Fe_Mo + H adatom pair in a suspended 2H-MoS2 monolayer by r2SCAN+rVV10 with spin–orbit coupling (remark: such values missed their lab check) => trap level Et − Ev (0/−1) 1.26 eV, trap depth Ec − Et (0/−1) 0.47 eV, defect level ε(0/-1) with respect to the vacuum level -4.86 eV, trap level Et − Ev (−1/−2) 2.56 eV, trap depth Ec − Et (−1/−2) -0.83 eV, defect level ε(-1/-2) with respect to the vacuum level -3.57 eV
zirconium substituted on the hafnium site at the 180° domain wall on (010) in ferroelectric Pca2_1 Hf0.5Zr0.5O2, same tetragonal pattern in both domains, no polar-layer offset, cation species alternating by plane along [001], defect charge 0, site (0, 0, 0) of the nonpolar parent cell, wall area per defect 53 Å², wall moving by the shift-inside path (O stays within its cation tetrahedron) by PBEsol on r2SCAN+rVV10 geometries (remark: not checked against measurements) => activation energy for the domain wall to step through the defect (easier direction) 0.092 eV, Ea for the wall step through the defect, harder direction 0.117 eV, Ea for domain-wall motion past the defect (overall, easy direction) 0.146 eV, largest overall uphill energy for the domain wall to get past the defect, harder of the two directions 0.150 eV, DW migration barrier, defect-free, same wall area 0.127 eV
cleavage of the Ge–Ge bond in the Ge cluster model Ge(GeH3)2(OH)-GeH3 by aqueous OH⁻, 3 additional explicit water molecules, 1 M etchant, associative mechanism by ωB97M-V/SMD//B3LYP-D4 (remark: this method missed its lab check; the change with temperature is unreliable; ωB97M-V's barriers for Ge and SiGe are far above those from measured etch rates) => activation free energy at 80 °C (largest rise from the reactants or any earlier minimum) 95.2 kJ/mol, base-10 logarithm of the per-bond Eyring rate in s⁻¹ at 80 °C and an etchant concentration of 1 mol L⁻¹ -1.2
the aqueous cleavage of the Si-O bond of Si(OH)2F-OSi(OH)3 (a cluster model of SiO2) by H2F3⁻, 3 further explicit waters, etchant at 1 mol/L, associative path by r2SCAN-D4/SMD//B3LYP-D4 (remark: this method missed its lab check) => activation free energy at 25 °C (largest rise from the reactants or any earlier minimum) 30.8 kJ/mol, base-10 logarithm of the per-bond Eyring rate in s⁻¹ at 25 °C and an etchant concentration of 1 mol L⁻¹ 7.4
gas-phase protolysis Si(CH3)3(N(CH3)2) + HCl → SiCl(CH3)3 + HN(CH3)2 by transition-state theory with Eckart tunneling on CCSD(T)//ωB97X-D3(BJ) (remark: the same calculation in ωB97M-V missed its lab check on rates; overstated, as the saddle lies below the reactants) => base-10 logarithm of the limiting high-pressure rate constant k∞ in cm³ molecule⁻¹ s⁻¹ at 100 °C -16.8, base-10 logarithm of the limiting high-pressure rate constant k∞ in cm³ molecule⁻¹ s⁻¹ at 200 °C -16.3, base-10 logarithm of the limiting high-pressure rate constant k∞ in cm³ molecule⁻¹ s⁻¹ at 300 °C -15.9, base-10 logarithm of the limiting high-pressure rate constant k∞ in cm³ molecule⁻¹ s⁻¹ at 400 °C -15.6
the product complex of the gas-phase ligand exchange Ir(CH2CHCH2)(CO)3 + BH3 → IrH(CO)3 + BH2CH2CHCH2, singlet by ωB97X-D3(BJ) => S_rel (298 K, 1 bar, separated reactants as zero) -150.4 J/(mol K), d(C–B) of the additional bond between the reactants 2.23 Å, Mayer bond order for the additional inter-reactant C-B bond 0.16, Hirshfeld charge of the first reactant fragment 0.17 e
HfSiO4 (I41/amd), Al on Si's site, charge +1, spin 1, about C2 symmetry, nucleus: Hf with 8 O at 2.05 to 2.29 Å, 2.19 Å from the atom with the most spin, mean of 2 alike by HSE (remark: a lower, rearranged state exists; the isotropic part lacks core polarization) => smallest-magnitude principal value of the ¹⁷⁷Hf hyperfine tensor -6.67 MHz, ¹⁷⁷Hf principal hyperfine coupling constant (middle by magnitude) -6.86 MHz, hafnium-177 hyperfine interaction tensor eigenvalue farthest from zero -7.87 MHz
tungsten silicide (I4/mmm), F substituting for Si at the (110) stacking fault, rigid-body shift (1/4)[1-11] by RPBE on r2SCAN geometries (remark: not checked against measurements; a lower structure may be missing) => segregation energy at the site closest to the fault plane (negative = bound) -0.269 eV
S-covered Mo(110) at a coverage of 4.8 S atoms/nm², starting from the clean surface, reaction H2S(g) → S(surface) + H2(g), 0.84 nm² surface cell by r2SCAN+rVV10 (remark: this method missed its lab check) => cumulative average reaction energy up to this coverage, starting from zero -3.18 eV
[Ti(C6H5O)(OH)3(H2O)] (solvent: water), distorted trigonal bipyramidal, singlet, ligand bound by 1 phenolic O; ligand, in any protonation state: phenolate by ωB97M-V/SMD//B3LYP-D4 with no outer waters => Ti charge in Knizia's intrinsic atomic orbital scheme 1.51 e, intrinsic atomic orbital charge on the phenolate ligand -0.45 e, mean q_IAO per OH ligand -0.40 e, q_IAO(H2O ligand) 0.13 e, maximum hydrogen IAO charge 0.430 e
atomic F on the Si-terminated C54-TiSi2(111) surface, axes a < b < c, 1.5 F atoms/nm², most stable site by RPBE on rescaled rev-vdW-DF2 geometries (remark: the same calculation in rev-vdW-DF2 missed its lab check on pure metals; the clean surface is partly reconstructed) => adsorption energy (F taken from gaseous HF minus ½ H2, negative if exothermic) -1.03 eV
the reaction Ru(EtCp)2* → Ru(EtCp)* + (EtCp)* on Ru(0001) precovered with 7.5 O per nm², 1.59 nm² cell by rev-vdW-DF2 (remark: this method missed its lab check on clean surfaces' barriers; the clean surface's value is doubtful; DFT didn't follow the whole path) => transition-state energy relative to that on the clean surface, both referenced to the gas phase 0.24 eV
short-circuited Ir(111)/wurtzite Zn0.67Mg0.33O(0001)/Ir(111) capacitor, 8 cation planes thick, ordered alloy with zigzag chains of the rarer cation, fcc Ir strained to fit the film, abrupt single-domain model, at the interface that the polarization points away from by r2SCAN+rVV10 (remark: not checked against measurements) => areal density of Mg(film)–Ir(electrode) contacts 11.0 per nm², minimum d(Mg–Ir) across the interface (film Mg, electrode Ir) 3.16 Å, average Mg–Ir contact length (Mg in the film, Ir in the electrode) 3.16 Å
one Pt adatom on free-standing monolayer h-BN with a four-atom hole (one N and its three neighbours) whose 6 rim atoms each carry one H by RPBE on r2SCAN+rVV10 geometries (remark: the same calculation in r2SCAN+rVV10 missed its lab check) => maximum binding energy over all sites, relative to the free atom (positive = bound) 1.30 eV, transition-state energy for penetration relative to the free atom -0.10 eV, energy at the most stable site relative to an adatom on the pristine sheet -0.27 eV, transition-state energy of through-layer migration, adatom on the pristine layer as reference 0.93 eV
amorphous InGaZnO4 generated with a cooling rate of 270 K/ps, O atom (bonded to 1 Ga and 2 Zn at 1.84 to 1.92 Å), pristine, quenched model 2 by HSE06 on r2SCAN geometries (remark: such values missed their lab check; a learned potential made the glass) => C_Q(¹⁷O) 5.08 MHz
AlCl3 on Si(100)-(2×1) where every dimer carries one NH2 on one atom and one H on the other, the NH2 always on the same side of the row, molecular adsorption, coverage 0.85 nm⁻² by r2SCAN+rVV10 (remark: not checked against measurements; counts from the monomer, though the vapour can be largely dimers) => E_ads (negative for stable adsorption) -2.11 eV
phosphosilicate glass with one P to eight Si (modelled as Si32P4O74), reaction P-O + HF → P-F + H-O of one molecule with one P-O bond, at one 1.57 Å bond picked as typical, with the attacked P bonded to 4 O, and the leaving O to 1 P and 1 Si at an angle of 132° to the bond by r2SCAN on r2SCAN+rVV10 geometries (remark: not checked against measurements; the glass is a bond-switching model) => energy of the unreacted molecule adjacent to the bond vs. the isolated molecule and guest-free glass -0.22 eV
monoclinic hafnium dioxide, Ti_Hf-N_i associate, most stable geometry for each charge state by r²SCAN (remark: not checked against measurements) => V_rel (q = -1, EF = VBM) 4.9 Å^3, ΔV_rel (q = -1, EF = EC) 4.0 Å^3, linear strain dependence of the formation energy under in-plane biaxial tension on (001), defect charge -1, Fermi level pinned at the valence band edge 76 meV/%, linear coefficient of E_f(ε) for uniaxial stress in the [100] direction, ε > 0 in tension, charge state -1, εF at the VBM -57 meV/%
amorphous Ta2O5 with 4.7×10¹⁴ OH/cm², (2,4-dimethylpentadienyl)(ethylcyclopentadienyl)ruthenium adsorbed, 1.27 nm² supercell by ωB97M-V//r2SCAN+rVV10 (remark: not checked against measurements; one patch of a glass that a learned potential made; the slab has a lower form) => E_ads of the molecule (negative = bound) -1.56 eV
polar orthorhombic (Pca21) Hf0.5Zr0.5O2 with Ce on 6.25% of the cation sites, (111) film at -1% biaxial strain, one quasi-random Hf15Zr15Ce2O64 cell, single domain, axis 1 the long one and 3 along the polarization as counted from fluorite by r²SCAN (remark: not checked against measurements) => elastic stiffness constant C11 384 GPa, elastic stiffness constant C22 403 GPa, elastic stiffness constant C33 393 GPa, elastic stiffness constant C23 138 GPa, elastic stiffness constant C13 121 GPa, elastic stiffness constant C12 156 GPa
gaseous Ni(CO)2(NCMe)⁺, doublet, cation of: (acetonitrile)dicarbonylnickel by ωB97X-D3(BJ) => center-to-ligand d_min(Ni–C) 1.916 Å, longest Ni–C distance from the central atom to a ligand 1.943 Å, Ni–N distance 1.942 Å, C–Ni–C interatomic angle 102 degrees, minimum C-Ni-N angle 107 degrees, θ_max(C–Ni–N) 151 degrees
w-ZnO, (0001) film, εxx = εyy = +2%, lowest unconstrained switching pathway found, 48 f.u. switched by r2SCAN+rVV10 (remark: not checked against measurements) => energy barrier to polarisation reversal, ΔEb 57.9 meV per formula unit
dissociative attachment of a free electron to IrCl2(NH2) (gas phase, products IrCl(NH2)⁻ and Cl) by CCSD(T)//ωB97X-D3(BJ) (remark: not checked against measurements) => reaction threshold energy from thermochemistry at 0 K 0.92 eV
tetragonal Hf0.5Zr0.5O2:Ti (P42/nmc, Ti at 6.25% of cations), in-plane lattice fixed to the polar phase's (001) plane at 0% biaxial strain, most stable orientation of this phase, one Hf15Zr15Ti2O64 special quasirandom structure by r2SCAN+rVV10 (remark: the tetragonal cell is distorted, and is tetragonal only on average) => ⟨Z*⟩ of Ti 5.17 e, ⟨Z*⟩ of Hf 5.31 e, ⟨Z*⟩ of Zr 5.39 e, ⟨Z*⟩ of O -2.67 e